## Ir5GaAl4 in P4/mmm, neutral Ga-on-Ir antisite (site 1 of 3), 40-atom cell, from the pure elements
DFT-PBEsol results
E_f: 2.62 eV

## Ti2CrTe4(110) surface in C2/m, film thickness 3.6 Å
DFT-PBEsol results
calculated band gap: 0.00 eV

## Sc2Co3RhSn2 in Fmmm
DFT-PBEsol results
K0: 152 GPa

## CrNi12Ge5 in P-62m, middle impurity pair
DFT-HSE06 results
density of states within about 0.4 eV of the Fermi energy: 0.331 states/eV per atom
spin polarization P close to the Fermi level: -5.24 %
total spin moment ms of the cell: 14.69 μB
largest local spin magnetic moment μ_spin: 3.225 μB

## GaZnCoRh in F-43m, point defect Hg_Ga, substitution level 1/8
r2SCAN+SOC results
density of states within about 0.4 eV of the Fermi energy: 0.562 states/eV per atom

## LaAg5 in F-43m, neutral N interstitial, 24-atom cell
DFT-PBEsol results
density of states within about 0.4 eV of the Fermi energy: 0.448 states/eV per atom

## In3Ga2P4As in Cm, Pb substituting for Ga (site 2 of 2), 1 in 6
DFT-r2SCAN results
a: 13.59 Å
cell length b: 4.141 Å
c-axis length: 10.06 Å
avg. dopant–NN distance (4 neighbors): 2.693 Å
per-atom volume change ΔV/V0: 3.295 %

## Ga3Pt4CaSr2 in P-4m2, point defect Va_Pt⁰ (site 1 of 3), supercell size: 30 atoms, reference: pure elements
DFT-HSE06 results
remark: doubtful: it includes the strain energy of another functional's geometry
E_f: 1.66 eV